Ba24Te15SO72 (P3m1) by r²SCAN -> formation energy -2.17 eV per atom
Hf2SnN MAX phase (P63/mmc) by r2SCANh -> magnetic moment 0.00 μB per atom